Simulation summary

## t-zirconia
PBE0 results
remark: of the electrons alone, at long wavelengths
refractive index: 2.17
birefringence: 0.108
experiment: ZrO2 (baddeleyite, P21/c): size of the birefringence = 0.07 (greatest minus least index); ZrO2 (tetragonal, P42/nmc): refractive index = 2.05 (film, visible region, approximate)